1. Na2GeBr2Cl2 (Cmmm), +1% uniaxial strain along [010]: GGA-PBEsol strain energy E_s 0.253 meV atom⁻¹, uniaxial stress σ (positive in tension) 0.301 GPa
2. MoPd4 (R-3m), +1.5% biaxial strain in the (0001) plane, other dimensions held: MEAM (force field) strain energy E_s 8.642 meV atom⁻¹, mean in-plane stress σ_∥ (positive = tensile) 5.927 GPa
3. zinc-blende CdTe (F-43m), +1% uniaxial strain along [111]: GGA-PBEsol strain energy E_s 0.538 meV atom⁻¹, uniaxial stress σ (positive in tension) 0.518 GPa
4. layered lithium niobite, +1.6% isotropic strain within the (112̄0) plane: PET-OMat-S (machine-learned potential) strain energy E_s 4.275 meV atom⁻¹, mean in-plane stress σ_∥ (positive = tensile) 4.285 GPa
5. Ruddlesden-Popper barium orthostannate, +1.6% isotropic strain within the (001) plane: TM strain energy E_s 4.959 meV atom⁻¹, mean in-plane stress σ_∥ (positive = tensile) 3.028 GPa
6. wurtzite zinc sulphide (#186), -1% isotropic strain within the (101̄0) plane: vdW-DF-cx strain energy E_s 1.724 meV atom⁻¹, mean in-plane stress σ_∥ (positive = tensile) -1.217 GPa
7. cubic Sn₂Pd (#225), +3% uniaxial deformation along [001]: revTPSS (remark: doubtful) strain energy E_s 2.828 meV atom⁻¹
8. trigonal AlGaN₂ (#156), +1.2% isotropic strain within the (101̄0) plane: r²SCAN strain energy E_s 3.957 meV atom⁻¹, mean in-plane stress σ_∥ (positive = tensile) 4.918 GPa